- Si dangling bond (backed by three O) with added S near the interface of SiO2 on Si0.75Ge0.25(110) strained to Si, 4.3 angstroms inside the SiO2 (amorphous) from interface 2: HISS (remark: one site in one model; a lower structure may be missing; the same calculation in HSE06 missed its lab check) (0/-1) charge transition level above the VBM of Si0.75Ge0.25 0.65 eV
- gas-phase abstraction Si(CH3)3(N(CH3)2) + Cl → Si(CH2)(CH3)2(N(CH3)2) + HCl: ωB97M-V//ωB97X-D3(BJ) (remark: this method missed its lab check on activation energies; the saddle lies below the separated products) ΔH‡ (298 K, doublet path, vs. separated reactants) -19.6 kJ mol⁻¹
- (111)-oriented germanium in which every top surface atom carries one H atom, etch step (*Ge)SiH2(OH) + HF(g) + H2O(g) → *GeH + H2O(g) + SiH2F(OH)(g) (HF breaking the last Si-Ge back bond, with H2O as the proton's relay), cell area 1.25 nm²: transition-state theory on r2SCAN+rVV10 (remark: this method missed its lab check on barriers) log10(k/s⁻¹) for barrier crossing from the adsorbed state at 25 °C -5.7, log10(k/s⁻¹) for barrier crossing from the adsorbed state at 250 °C 1.0, log10(k/s⁻¹) for barrier crossing from the adsorbed state at 600 °C 4.5
- IrO2 (P42/mnm, no. 136), sulfur interstitial migration, parallel to [001], the direction of highest diffusivity, in 1 bar H2S + 1 bar H2, treated as a dilute solid solution with no compound phases, at equilibrium S replaces one O and pushes it off its site: PBEsol + harmonic transition-state theory on rescaled r2SCAN geometries and vibrations (remark: not checked against measurements) log10 permeability in atoms/(m·s) at 100 °C -53.6, log10 permeability in atoms/(m·s) at 400 °C -21.0, log10 permeability in atoms/(m·s) at 800 °C -5.7
- RuAl (Pm-3m, no. 221), vanadium dopant on an aluminum site: optB86b-vdW on r2SCAN geometries (remark: not checked against measurements) solution energy of V relative to bulk V and bulk Al 0.00 eV
- dissociation of adsorbed H2O into adsorbed OH and H on Cl-precovered Mo(110) (5.3 Cl atoms per nm²), supercell area of 1.12 nm²: harmonic transition-state theory on optB88-vdW//rev-vdW-DF2 (remark: the same calculation in rev-vdW-DF2 missed its lab check on clean surfaces' barriers) log10 of the forward rate constant in s⁻¹ at 200 °C 6.0, log10 of the forward rate constant in s⁻¹ at 300 °C 7.2, log10 of the forward rate constant in s⁻¹ at 400 °C 8.1, log₁₀(k_−1/s⁻¹), reverse step, per site with θ = 1 for each reacting adsorbate, T = 300 °C -2.4
- RuSi (Pm-3m, no. 221), freestanding 1.86 nm thick membrane with (110) surface orientation, made, conduction along [1-10] at 300 K, 9 atomic planes thick: PBEsol on rescaled r2SCAN geometries (remark: not checked against measurements) ballistic conductance per unit width 11.2 G₀/nm, area-normalized ballistic conductance 0.467 ×10¹⁵ S/m², bulk-normalized ballistic conductance per area 1.03, ratio of electrical conductivity to that of the bulk for a common constant relaxation time 0.763
- As vacancy near the As-terminated In0.5Ga0.5As(001)/Al2O3 interface, d = 9.7 Å from interface 1 on the In0.5Ga0.5As side, upper In0.5Ga0.5As (001) face with As termination contacting Al2O3, 2×Ga + 2×In coordination: DFT (r2SCAN) (remark: one site in one model; not converged with the cell's size; the same calculation in HSE06 missed its lab check) defect effective U parameter centered on charge state 0 -0.06 eV, defect effective U parameter centered on charge state -1 0.42 eV
- the gas-phase dissociation Y(tBu)Cl2 → YCl2 + tBu: CCSD(T)//ωB97X-D3(BJ) (remark: not checked against measurements) bond dissociation energy D_0 2.59 eV
- Co2Si (Pnma), randomly placed Si atoms on Co sites, 6.2 per 100 lattice sites, or 9% of the Co sites, begun with parallel moments, atoms at rest, averaged over directions: LDA + Kubo-Greenwood on PBEsol geometries (remark: may be somewhat high, as the method gives the perfect crystal a resistivity too; the host has few or slow carriers, so it may be off severalfold; any ferromagnetism of this host is weak, and may not be real) single-spin-channel residual resistivity ρ0 (spin parallel to the initial magnetisation) 320 micro-ohm cm, residual resistivity ρ_↓ of the spin channel antiparallel to the initial magnetic moments 370 micro-ohm cm
- gaseous Cu(nacnac)(NCMe), name: (acetonitrile)(N,N'-dimethyl-2,4-pentanediiminato)copper: B2GP-PLYP-D3(BJ)//ωB97X-D3(BJ) (remark: not checked against measurements; the ion may have a lower form; the ion is at best metastable; a dipole-bound anion wouldn't show in this basis) electron affinity E(optimized neutral) − E(optimized anion) -0.46 eV
- reaction ZrCpCl3(g) + 3 SiH2I2(g) → ZrSi2(s) + CpH(g) + SiI4(g) + 3 HCl(g) + 2 HI(g): optB88-vdW//rev-vdW-DF2 (remark: this method missed its lab check, putting depositions too far uphill) reaction energy without zero-point or thermal corrections 5.07 eV, Gibbs reaction energy at 200 °C, all gases at 1 bar each 3.42 eV, Gibbs reaction energy at 300 °C, all gases at 1 bar each 3.09 eV, Gibbs reaction energy at 400 °C, all gases at 1 bar each 2.77 eV
- pristine β-Si3N4(0001), Ta atom (bonded to 5 Cl, and to N of the surface) of intact adsorbed TaCl5, adsorbate coverage of 0.67 per nm²: r2SCAN on r2SCAN+rVV10 geometries (remark: the surface is metastable, as it has a lower form; partly dissociated, with a bond stretched by over 18%) ground-state QTAIM charge of Ta 2.48 e
- N,H-codoped polar orthorhombic HfO2 (Pca2_1) with N on 1.56% and H on 1.56% of the anion sites, mechanically free, Hf32O62NH cell, monodomain, long axis as 1, polarization as 3, sign of P taken from the fluorite reference: hybrid DFT (HSE06) (remark: not checked against measurements) second-order elastic constant C44 96 GPa, second-order elastic constant C55 92 GPa, second-order elastic constant C66 132 GPa
- alpha-quartz SiO2, sulfur dopant on an oxygen site adjacent to copper at an interstitial site, charge 0, spin 1/2, about C1 symmetry, nucleus: Si with 3 O at 1.63 to 1.66 Å, 1 Cu at 2.26 Å and 1 S at 2.42 Å, 2.26 Å from the atom with the most spin: DD-PBE0 on HSE06 geometries (remark: this charge is never the stable one; the isotropic part lacks core polarization) Si-29 contact hyperfine constant -468 MHz, anisotropic ²⁹Si hyperfine constant b (A∥ = a + 2b) -25.8 MHz
- hydroxyl-covered monoclinic ZrO2(-111) with a bridging OH density of 4.5 × 10¹⁴ cm⁻², O atom (bonded to N, and to Zr of the surface) of intact adsorbed N2O, adsorbate coverage of 0.75 per nm²: r2SCAN ΔSCF on r2SCAN+rVV10 geometries (remark: its lab check passed, but had no case like this; less sure, as electrons probably drifted into a level that the hole pulls down) EB(O 1s) (adsorbate-free surface E_vac = 0, calibrated to one experimental line) 540.52 eV, O 1s binding energy shift relative to the substrate peak 5.86 eV, ΔBE_final(O 1s) vs. substrate peak 1.86 eV
- MgZn7Se8 (F-43m), Co on Mg's site, an ordered alloy: hybrid DFT (HSE06) (remark: this method missed its lab check) sole stable charge state 0.00 e
- amorphous In-Ga-Zn oxide (In:Ga:Zn = 2:1:1), Ga atom (bonded to 4 O; 3.73 Å from the defect) at an O vacancy holding one H (charge -1; as H on metal; the missing O was bonded to 3 In and 1 Zn; nearest metals Zn at 1.7 Å, In at 1.9 Å, In at 2.0 Å, In at 2.4 Å and Ga at 3.7 Å): HSE06 on r2SCAN geometries (remark: such values missed their lab check; a learned potential made the glass; it may ionize in a larger cell; metals trap two of the electrons, and in HSE06 such forms are almost never as stable as charge +1) C_Q(⁷¹Ga) -10.6 MHz
- ordered Hf0.5Zr0.5O2 (Pc, no. 7), scandium dopant on a hafnium site, total magnetization (μB): 2 for q = +1, 1 for q = 0: HISS (remark: the same atoms are lower as another defect; the host also self-traps holes; such values missed their lab check) vertical optical ionization energy, hole to the valence band, initial charge state +1 2.46 eV
- non-crystalline HfOF2, reaction HfH* + F* + SiH4(g) → HfH2* + SiH3F(g) at a top Hf atom (originally bonded to 6 F), 1.39 nm² supercell: HSE06-D3(BJ)//r2SCAN+rVV10 (remark: not checked against measurements; one site of one small amorphous model) energy of reaction for ligand uptake 0.84 eV
- clean (-111)-oriented monoclinic HfO2 surface, surface O atom (bonded to 3 Hf, and to Zr of the adsorbate; 0.4 Å below the adsorbate-free surface's top heavy atom) beside intact adsorbed Zr(NMe2)4, adsorbate coverage of 0.76 per nm²: r2SCAN+rVV10 distance from O to its nearest bonded Hf neighbour 2.16 angstrom, largest bonded O–Hf distance 2.35 angstrom, distance from surface O to the bonded Zr atom of the adsorbate 2.42 angstrom
- tetragonal GeO2, rhodium dopant on a germanium site, charge +1, spin 1, about D2h symmetry, nucleus: O with 2 Ge at 1.90 to 1.91 Å and 1 Rh at 1.92 Å, 1.92 Å from the atom with the most spin, mean of 2 alike: PBEsol on HSE06 geometries ¹⁷O isotropic hyperfine coupling constant -1.37 MHz, electron–nuclear dipolar coupling constant T for ¹⁷O (A∥ = A_iso + 2T) -7.73 MHz, e²qQ/h for ¹⁷O 6.81 MHz, spin-up minus spin-down electron count in the atom's Voronoi cell 0.118 electrons
- theta-Al2O3 (C2/m), vacancy of Al, on the Al site with 4 O neighbours at a mean 1.77 Å, net spin 3 μB at charge 0 and 2 μB at charge -1: DFT (r2SCAN) (remark: the spin is unsure; from an extrapolated curve; such values missed their lab check) E_rel (q = 0, from the q = -1 geometry) 0.87 eV, S (q = 0, from the q = -1 geometry) 14
- GaSb, missing antimony atom adjacent to hydrogen at an interstitial site, q = +2, C3v: RPBE at r2SCAN's lattice H-Ga bond distance at the defect in the 64-site cell with one k-point 1.607 angstrom
- bare W(110), W atom (bonded to 6 C, and to W of the surface) of intact adsorbed W(CO)6, coverage 0.88 per nm²: RPBE ΔSCF on r2SCAN+rVV10 geometries (remark: its lab check passed, but had no case like this; partly dissociated, with a bond stretched by over 18%; at best metastable, as a reacted form is lower; less sure for a transition metal in a compound) EB(W 4f7/2) (EF = 0, calibrated to one experimental line) 31.47 eV, W 4f7/2 binding energy shift relative to the substrate peak 0.08 eV
- bare 4H-polytype SiC(11-20), N atom (bonded to 2 C, and to Si of the surface) of intact adsorbed pyridine, adsorbate coverage of 0.93 per nm²: r2SCAN+rVV10 distance from N to its nearest bonded C neighbour 1.48 angstrom, largest bonded N–C distance 1.49 angstrom, adsorbate–substrate bond distance d(N–Si) 1.76 angstrom, height h above the top non-H atom of the adsorbate-free slab 1.1 angstrom
- Cu (Fm-3m, no. 225), (111) cleavage with In replacing Cu atoms at the fracture plane, 1 In per primitive in-plane unit cell (planar density 18.09 × 10¹⁴ cm⁻²), electrically neutral cell, fracture plane between layers originally 2.06 Å apart: DFT (r2SCAN) cohesive stress at a rigid separation of 2.2 Å 1.99 GPa
- fragmentation of surface-bound Si3H8 into SiH3SiH2 and SiH3 adsorbates on Si-terminated NbSi2(10-12) after preadsorption of 16.9 × 10¹⁴ Nb atoms/cm², supercell area of 1.53 nm²: r2SCAN+rVV10//rev-vdW-DF2 (remark: the same calculation in rev-vdW-DF2 missed its lab check on clean surfaces' barriers; the surface itself rearranges; the layer rearranges into a lower form than its reference; the layer is metastable; only an estimate, as no saddle converged; a reactant or product has no intact minimum) transition-state energy referenced to the vapor-phase reactant -2.77 eV
- amorphous oxide of In and Zn in the atomic ratio 5:1, O atom (of a hydroxyl; neighbours In at 2.26 Å (which has 5 O), In at 2.26 Å (6 O), In at 2.30 Å (5 O); H at 1.020 Å; 1.02 Å from the defect) at interstitial H (charge +1; as a hydroxyl; nearest metals In at 2.6 Å, In at 2.6 Å, In at 2.6 Å, In at 2.8 Å and Zn at 2.8 Å), 1 eV broadening, energies calibrated against the measured ZnO peak: LAK with a full core hole on r2SCAN geometries (remark: not checked against measurements; a learned potential made the glass; includes a lasting rearrangement of the glass) cross section at the 1st of 3 maxima in the O K-edge NEXAFS spectrum 0.73 Mb, X-ray absorption cross-section σ at the 2nd of 3 O K-edge peaks 1.31 Mb, σ_peak (O K-edge XAS, peak 3 of 3) 0.34 Mb
- Nb4N3 (I4/mmm, no. 139), scandium dopant on a niobium site, lowest of the nonequivalent sites, elemental-reference or zero-vacancy-energy bounds for the rich limits, equilibrium with other compounds disregarded: DFT (r2SCAN) (remark: not checked against measurements) defect formation energy of dissolved Sc, Nb-rich chemical potentials, bulk Sc reference -1.82 eV, defect formation energy of dissolved Sc, N-rich chemical potentials, bulk Sc reference -3.45 eV
- amorphous Ga2O3 (a-Ga2O3), O atom (bonded to 3 Ga; 2.83 Å from the defect) at an O vacancy holding one H (charge +1; as H on metal; the missing O was bonded to 3 Ga; nearest metals Ga at 1.7 Å, Ga at 2.1 Å, Ga at 2.3 Å, Ga at 3.3 Å and Ga at 3.3 Å): DFT (r2SCAN) (remark: not checked against measurements; a learned potential made the glass; without the cell's charged background, about 0.2 eV higher per unit of positive charge; with the core hole its sign may differ) initial-state O 1s core-level binding energy shift relative to the O average in the defect-free film 0.05 eV, ΔEB(O 1s, initial state) with respect to the same site in the defect-free cell -0.29 eV
- gaseous As(OH)(OiPr)2, name: hydroxydiisopropoxyarsine: ωB97M-V without VV10//ωB97X-D3(BJ) μ_tot 2.22 D